crystal; space group; system; theory; remark; result
α-cristobalite SiO2(101) slab with single (Q3) silanols at a coverage of 4.9 nm⁻²; -; "C atom (in C3H7O2V; bonded to H, O and 2 C) of the adsorbed product of the step O-VO(OiPr)2* + H → O-VO(OiPr)* + iPrOH (earlier: VO(OiPr)3 binds at O-H and loses OiPr as iPrOH), coverage 0.61 × 10¹⁴ cm⁻²"; PBEsol ΔSCF on r2SCAN+rVV10 geometries; "its lab check passed, but had no case like this; the product may have lower forms"; BE(C 1s) relative to E_vac of the surface prior to adsorption (single-line experimental calibration) 291.53 eV
Si; -; substitutional bismuth atom, charge 0, spin 1/2, about Td symmetry, nucleus: Si with 4 Si at 2.36 Å, 5.91 Å from the atom with the most spin, mean of 24 alike; r2SCAN on HSE06 geometries; the cell is far too small for this state; N↑ − N↓ in the atom's Voronoi cell 0.003 electrons
near-interface Ga_Si in a-SiO2/a-InGaZnO4 (model 2); -; layer: amorphous SiO2, distance from interface 1: 2.8 Å, bonded atoms: 4 O; HISS; "one site in one model; involves a charge at which the stack's own anions bond to each other; the same calculation in HSE06 missed its lab check"; ε(+1/-1) − E_VBM, a-InGaZnO4 1.16 eV
CdSe; F-43m; fully relaxed (111)[1-10] shear deformation; DFT (PBEsol); the same calculation in r2SCAN missed its lab check; theoretical strength in shear τth (first local maximum of the Cauchy stress) 2.15 GPa
ZrHfO4; P-1; interstitial potassium, ordered phase of the alloy; DFT (r2SCAN); a lower state may be missing; "unpaired-electron count n_unp at a net charge of +1 0.0; unpaired-electron count n_unp at a net charge of 0 1; m_loc(K), q = 0, PAW-sphere projection 0.13 μ_B"
gas-phase abstraction NbH3Cp2 + Cl → NbH2Cp2 + HCl; -; -; ωB97X-D3(BJ); -; "length of the new chlorine–hydrogen bond in the second reaction product 1.28 Å; MBO of the newly formed Cl–H bond in product 2 0.99; Hirshfeld charge of the chlorine atom in the second product -0.13 e"
polar orthorhombic (Pca21) HfO2 with Y on 12.5% of the cation sites and Mo on 6.25% of the cation sites; -; zero stress, single Hf26Y4Mo2O64 SQS, single domain, axis 1 ∥ long axis, axis 3 ∥ P (fluorite reference); DFT (r2SCAN); not checked against measurements; "elastic constant C44 84 GPa; elastic constant C55 68 GPa; elastic constant C66 109 GPa"
In2O3 in the amorphous phase; -; "O atom (bonded to 5 In; 2.93 Å from the defect) at an O vacancy with one H 2.1 Å away (charge -1; as H on metal; the missing O was bonded to 3 In; the metals nearest to the vacant site are In at 1.6 Å, In at 1.8 Å, In at 2.1 Å, In at 3.6 Å and In at 3.8 Å)"; DFT (r2SCAN); "such values missed their lab check; a learned potential made the glass; it may ionize in a larger cell; metals trap two of the electrons, and in HSE06 such forms are almost never as stable as charge +1"; "NQCC C_Q for ¹⁷O 1.45 MHz; quadrupolar asymmetry parameter ηQ 0.49"
gas-phase dissociative ionization e⁻ + Hdmamp → dmamp⁺ (rearranged) + H + 2 e⁻; -; parent molecule: 1-dimethylamino-2-methyl-2-propanol, dmamp: 1-dimethylamino-2-methyl-2-propoxyl radical; CCSD(T)//ωB97X-D3(BJ); -; thermochemical threshold Eth(0 K) 9.11 eV
GaN(0001) with 75% of the surface Ga atoms terminated by NH2 and 25% by NH3, after adsorption of 5.7 HF/nm²; -; A = 1.05 nm² per surface cell; r2SCAN+rVV10; the polar slab has an unscreened field; "mean net atomic charge (Bader) before modification, surface N that gains 1 added H neighbors -1.30 e; mean Bader charge of surface N bonded to 1 added H, after modification -1.31 e"
InGaZnO4 (amorphous, low density, 4.75 g/cm³); -; "O atom (bonded to 2 Ga and 1 Zn; 3.61 Å from the defect) at an O vacancy with one H 4.3 Å away (charge +1; as H on metal; the missing O was bonded to 2 In and 1 Ga; the metals nearest to the vacant site are Ga at 1.9 Å, In at 2.4 Å, In at 2.9 Å, Zn at 3.3 Å and Zn at 4.0 Å)"; HSE06 on r2SCAN geometries; "such values missed their lab check; a learned potential made the glass"; NQCC C_Q for ¹⁷O 5.60 MHz
monoclinic ZrO2; P2_1/c; gold substituting for zirconium, N↑ − N↓ equivalent to 1 μB at q = -2 and 0 μB at q = -3, higher-lying local minimum at q = -2; DFT (r2SCAN); "it has rearranged away from the named sites; this method missed its lab check"; "ε(2-/3-) − Ev 2.18 eV; Ec − ε(2-/3-) 1.97 eV"
GaAs; -; complex formed by zinc substituting for gallium and a gallium antisite on the arsenic site, charge 0, spin 1/2, about Cs symmetry, nucleus: As with 4 Ga at 2.46 to 2.48 Å, 3.77 Å from the atom with the most spin, mean of 2 alike; r2SCAN on HSE06 geometries; "probably depends on the cell's size; the isotropic part lacks core polarization; in a test radical the isotropic part was over 25% off the all-electron value"; "Fermi contact hyperfine constant of ⁷⁵As 24.9 MHz; b(⁷⁵As) (anisotropic hf term, A∥ = a + 2b) 11.4 MHz"
rutile TiO2; P4_2/mnm; platinum substituting for titanium, charge +1, spin 1/2, about C1 symmetry, nucleus: O with 3 Ti at 1.92 to 2.05 Å, 2.77 Å from the atom with the most spin; PBEsol on HSE06 geometries; -; "¹⁷O A_iso -1.04 MHz; ¹⁷O anisotropic HFCC A_aniso (A∥ = A_iso + 2A_aniso) -2.98 MHz; N↑ − N↓ in the atom's Voronoi cell 0.018 electrons"
SiH3CH3(ads) on (Co,Si)-terminated CoSi(100) with CH3(ads) already present at 6.8 nm⁻²; -; lateral cell area: 1.17 nm²; rev-vdW-DF2; -; largest Si-H bond length inside the adsorbate 1.81 Å
H loss from adsorbed (CH3)3CNH2 to give CH3C(CH2)(CH3)NH2* and H* on Ir(111) after preadsorption of 1.9 C5H5 per nm²; -; lateral cell area: 1.61 nm²; rev-vdW-DF2; "this method missed its lab check on clean surfaces' barriers; the layer has a lower arrangement that the search missed; any barrier to entering the layer is left out"; ETS relative to the gas-phase reactant -0.46 eV